Calculated properties

ordered Hf0.5Zr0.5O2 in R-3m by PW91 (remark: doubtful: it includes the strain energy of another functional's geometry) => energy of formation -3.53 eV/atom
MoFeP2 in P-3m1 by DFT (PBE) => energy of formation -0.54 eV/atom
WMoFeB2 in Cmmm by DFT (PBEsol) => energy of formation -0.47 eV/atom
Li6V2CrF18 in C2/m by PBE+U => energy of formation -3.07 eV/atom
Hg2Zn4Se3Te3 in P3m1 by DFT (PBEsol) => energy of formation -0.38 eV/atom
BaPbZr2O6 in Amm2 by MACE-MPA-0+D3(BJ) (machine-learned potential) => energy of formation -3.06 eV/atom
Pb3Ge7 in Cm by PET-MAD-S 1.6 (machine-learned potential) => energy of formation 0.16 eV/atom
ordered SrZr0.5Ti0.5O3 in P4mm by DFT (PBE) => energy of formation -3.32 eV/atom
TaSiGe2 in R3m by DFT (PBEsol) => energy of formation 0.63 eV/atom
Fe3Pd in P-6m2 by revPBE (remark: doubtful: it includes the strain energy of another functional's geometry) => energy of formation 0.25 eV/atom
NaTl2FeF6 in Fm-3m by PBE+U => energy of formation -2.54 eV/atom
BaCdMgTeO6 in F-43m by r2SCAN meta-GGA => energy of formation -1.98 eV/atom
ordered NiGe0.25Si0.75 in R3 by DFT (PBEsol) => energy of formation -0.42 eV/atom
MnFe2Ga in I4/mmm by SevenNet-l3i5 (machine-learned potential) => energy of formation -0.10 eV/atom
Bi3Sb5 in R3m by PET-OMat-S+D3(BJ) (machine-learned potential) => energy of formation 0.02 eV/atom
Sr2LaTaO6 in Pmm2 by r2SCAN meta-GGA (remark: doubtful: it includes the strain energy of another functional's geometry) => energy of formation -3.24 eV/atom
Sc6YN7 in R-3m by PET-OMAD-S (machine-learned potential) => energy of formation -2.05 eV/atom
CaIn2Sn in P4/mmm by AM05 => energy of formation -0.40 eV/atom
InGe2TaTe8 in Cm by r2SCAN meta-GGA (remark: doubtful: it includes the strain energy of another functional's geometry) => energy of formation -0.14 eV/atom
Hg5STe4 in R3m by DFT (PBE) => energy of formation -0.13 eV/atom
MgZn2O3 in Cm by SevenNet-l3i5 (machine-learned potential) => energy of formation -1.83 eV/atom
B2NSb in R3m by PET-OMat-S (machine-learned potential) => energy of formation 0.75 eV/atom
RbInZr2O6 in I-42m by MACE-MPA-0+D3(BJ) (machine-learned potential) => energy of formation -2.70 eV/atom
rutile NbO2 in P42/mnm by DFT (PBE) => energy of formation -2.54 eV/atom; vs experiment: formation enthalpy -797 kJ/mol (rutile type)
SnVGe2 in P-4m2 by vdW-DF-cx => energy of formation 0.57 eV/atom
SnSi2CGe2 in I-4m2 by RPBE => energy of formation 0.47 eV/atom
Al8Se7S in Pm by rev-vdW-DF2 => energy of formation -0.77 eV/atom
GeSi4C5 in I-4m2 by r2SCAN meta-GGA (remark: doubtful: it includes the strain energy of another functional's geometry) => energy of formation -0.22 eV/atom
ordered Si0.5Ge0.5 in P3m1 by revTPSS => energy of formation 0.03 eV/atom
BeHg2Mg2Te5 in R3m by PET-OMAD-S (machine-learned potential) => energy of formation -0.39 eV/atom
TiMo in Cmmm by r2SCAN meta-GGA => energy of formation -0.07 eV/atom
FeSbS4 in Cmmm by DFT (PBE) => energy of formation -0.02 eV/atom